Calculations on the reaction HI* → H* + I* on Rh(111) precovered with 1.3 hfac per nm² (1.57 nm² cell, hfac: hexafluoroacetylacetonate) with harmonic transition-state theory on r²SCAN+rVV10//rev-vdW-DF2 (remark: the same calculation in rev-vdW-DF2 missed its lab check on clean surfaces' barriers; the saddle is mainly another motion than the bond's breaking; the slab's lower magnetic state isn't used) yield a log10 of the rate constant of the forward reaction in s⁻¹ at 200 °C of 12.8, a log10 of the rate constant of the forward reaction in s⁻¹ at 300 °C of 12.9, a log10 of the rate constant of the forward reaction in s⁻¹ at 400 °C of 12.9 and a log10 of the reverse reaction rate per site in s⁻¹ at unit coverages and 300 °C of -4.5.
Calculations on the reaction Ir(EtCp)(chd)* + H* → Ir(chd)* + EtCpH* on Ir(100) (EtCpH: 1-ethylcyclopentadiene, chd: 1,3-cyclohexadiene) with harmonic transition-state theory on r²SCAN+rVV10//rev-vdW-DF2 (remark: the same calculation in rev-vdW-DF2 missed its lab check on barriers; an adsorbed state has a lower form, perhaps behind a barrier; only an estimate, as no saddle converged) yield a log10 of the forward reaction rate per site in s⁻¹ at unit coverages and 200 °C of 12.4, a log10 of the forward reaction rate per site in s⁻¹ at unit coverages and 300 °C of 12.3 and a log10 of the forward reaction rate per site in s⁻¹ at unit coverages and 400 °C of 12.2.
Calculations on the surface reaction CH3CO* → CH3C* + O* over η2-CuAl(001) (Al/Cu termination, b < c < a setting) with harmonic transition-state theory on optB88-vdW//rev-vdW-DF2 (remark: the same calculation in rev-vdW-DF2 missed its lab check on barriers) yield a log10 of the rate constant of the forward reaction in s⁻¹ at 200 °C of 5.3, a log10 of the rate constant of the forward reaction in s⁻¹ at 300 °C of 6.5, a log10 of the rate constant of the forward reaction in s⁻¹ at 400 °C of 7.4 and a log10 of the reverse reaction rate per site in s⁻¹ at unit coverages and 300 °C of 1.6.
Calculations on the surface reaction Hf(NH)Cl2_ads → Hf(NH)Cl_ads + Cl_ads on HfN(100), Hf/N termination with harmonic transition-state theory on r²SCAN+rVV10//rev-vdW-DF2 (remark: the same calculation in rev-vdW-DF2 missed its lab check on barriers) yield a log10 of the rate constant of the forward reaction in s⁻¹ at 200 °C of 6.5, a log10 of the rate constant of the forward reaction in s⁻¹ at 300 °C of 7.6, a log10 of the rate constant of the forward reaction in s⁻¹ at 400 °C of 8.4 and a log10 of the reverse reaction rate per site in s⁻¹ at unit coverages and 300 °C of 6.8.